At the r2SCAN ΔSCF on r2SCAN+rVV10 geometries level, a surface Co atom (bonded to 9 Co, and to Hf of the adsorbate; 0.2 Å below the adsorbate-free surface's top heavy atom) beside intact adsorbed HfI4 on adsorbate-free Co (0001) facet (coverage 1.19 × 10¹⁴ cm⁻²) (remark: its lab check passed, but had no case like this; about the mean of a spin-split line) shows a ΔEB(Co 2p3/2) relative to the substrate line of 0.11 eV, an initial-state contribution to the Co 2p3/2 core-level shift relative to the substrate peak of -0.02 eV and a final-state relaxation term in BE(Co 2p3/2) − BE(substrate Co 2p3/2) of 0.13 eV.